First-principles data

AgCNO (#11), Br_C defect, 1/8 substitution | r²SCAN+rVV10 | unit-cell parameter a 3.384 angstrom | lattice parameter b 6.081 angstrom | cell length c 5.553 angstrom | doped-site bond distance d_avg, averaged over the 2 nearest neighbours 1.750 angstrom | volume change per atom 1.675 %
CdSiSbAs (I212121) | DFT-PBEsol | polycrystalline shear wave velocity 2.254 km/s | Debye temperature (elastic) 250.8 K
AlLaPt₄Zn₂ (#166), Pt_La⁰ defect, calculated in a cell of 32 atoms | DFT (r2SCAN) | electronic density of states near the Fermi level (within about 0.4 eV) 0.383 states/eV per atom
AlB2-type magnesium diboride (#191), Cu_Mg defect, 12.5% Cu doping | optB88-vdW | electronic density of states near the Fermi level (within about 0.4 eV) 0.218 states/eV per atom
CrLi₂NaO₄ (#121) | hybrid DFT (HSE06) | magnetic moment per atom 0.1 Bohr magnetons per atom
Ag2HgGeSeTe3 (Cm) | DFT (r2SCAN) | volume per atom 31 Å^3/atom
GaGeMg₂(010) surface (#11), 4.0 Å thick film | hybrid DFT (HSE06) | ionization energy 4.0 eV
Ta5Cr (Cmmm) | DFT-PBEsol | K_0 212 GPa
B₃Ga₂N₅ (#8), V_Ga⁰ defect (site 2 of 2), calculated in a cell of 30 atoms | mBJ | calculated maximum bandgap in the neighbourhood of the Fermi energy 2.048 eV | calculated gap between the highest occupied and lowest unoccupied levels 1.122 eV
CrIr₃ (#221), Ru_Cr defect, 1/8 substitution | PBEsol+DMFT | largest long-lived d-shell local moment in the paramagnetic state 1.265 μB | largest instantaneous d-shell moment m_inst 2.367 μB
As₃La₈PSe₄ (#166), Hf_La defect (next to 2 As, 1 P and 3 Se), 1/16 substitution | DFT-PBEsol | electronic density of states near the Fermi level (within about 0.4 eV) 0.440 states/eV per atom
Cu3Au-type MnPd₃(111) surface, 4.4 Å thick film | HISS | calculated bandgap energy 0.0 eV
Al₂CdIn₅Sb₈ (#81), middle pair | DFT (r2SCAN) | shortest Cd–Cd distance 6.387 angstrom
AuPdS₄V₂ (#164), Sn_V defect, 1/8 substitution | rev-vdW-DF2 | electronic density of states near the Fermi level (within about 0.4 eV) 0.448 states/eV per atom | near-E_F spin polarization -4.10 % | total spin magnetic moment of the cell 1.46 μB | largest on-site spin moment 0.451 μB
Cu₂GaRuSc₄ (#166), Si_Ga defect, 1/4 substitution | DFT-PBEsol | electronic density of states near the Fermi level (within about 0.4 eV) 0.608 states/eV per atom
Ti4C2SnPb (P2/m) | SCAN | electronic density of states near the Fermi level (within about 0.4 eV) 0.593 states/eV per atom
Y2Pd6Sb3 (P-62m), (10-10) surface, 6.6 Å film | TM (remark: doubtful: it includes the strain energy of another functional's geometry) | γ_surf 1.2 J/m²
Ca₂CuMg₂ (#166) | r²SCAN-L | calculated bandgap energy 0.0 eV
Al₃Ti₈ (#12), Zn_Al defect (next to 12 Ti), 1/9 substitution | DFT-PBEsol | ΔE_sub 0.5 eV
Sc4Ga2CN (P-3m1), neutral H interstitial, 32-atom cell | r²SCAN+SOC | electronic density of states near the Fermi level (within about 0.4 eV) 0.368 states/eV per atom
Al₅As₃Ga₂P₄ (#160) | DFT (r2SCAN) | unit-cell parameter a 3.932 angstrom | cell length c 67.35 angstrom
Mo₂N₃Ta (#162), V_N⁰ defect, calculated in a cell of 36 atoms | TM (remark: doubtful: the average over energy may be far from the value at the Fermi level itself, and can even change the other way) | electronic density of states near the Fermi level (within about 0.4 eV) 0.410 states/eV per atom
Ba3Au2In7 (R-3m) | DFT-PBEsol | K_0 48 GPa
Ge₅NiPt₄Ti₅ (#8), Ni_Ge⁰ defect (site 1 of 5), vs. pure elements, 45 atoms/cell | PET-OMat-S (machine-learned potential) | E_f 2.3 eV